DFT results

crystal  symmetry  system  functional  remark  result
β-Si3N4(0001) with 6.0 NH2 and 6.0 NH per nm²  -  band of the Si-N stretch of NH2 bonded to Si (2 modes per cell) at the reacting site before the step N-HfCl(NH2)2* + NH3 → N-Hf(NH2)3* + HCl (earlier: HfCl4 binds at N-H and loses Cl as HCl, then NH3 replaces the grafted group's Cl with NH2, releasing HCl (twice)), 1.5 nm² cell  PBEsol  such values missed their lab check in r2SCAN+rVV10; less sure, as it couples to atoms that were held  intensity-weighted mean harmonic frequency 829 cm-1
4H-silicon carbide  P6$_3$mc, No. 186  Mg-vacancy pair (Mg$_{Si}$–v$_{C}$), 4H polytype, charge -2, Cs symmetry, local vibrational mode: the 2nd highest of 3, mostly of atoms other than the defect's Mg, in a phonon gap  PBEsol at r²SCAN's lattice  its lab check passed, but had no case like this  ν$_{harm}$ 675 cm-1
aminated monoclinic HfO2(001), with 3.8 bridging NH2 and 3.8 bridging OH per nm²  -  band of the antisymmetric N-H stretch of NH2 bonded to two Hf (3 modes per cell) at the reacting site before the step N-H* + HfCl4 → N-HfCl3* + HCl, 1.1 nm² cell  rev-vdW-DF2  such values missed their lab check in r2SCAN+rVV10  intensity-weighted mean harmonic frequency 3456 cm-1
Si(110) surface with all other sites capped by H  -  band of the Si-H stretch of SiH3 bonded to Si (one mode per cell) at the reacting site after the step Si2H6(g) → SiH3* + SiH3* (at two bonded surface atoms (bare Si and bare Ge)), 1.3 nm² cell  r²SCAN+rVV10  the product may have lower forms  ν̃_harm 2243 cm-1; band position with Morse anharmonic correction 2167 cm-1; harmonic wavenumber after deuteration (H → D) 1616 cm-1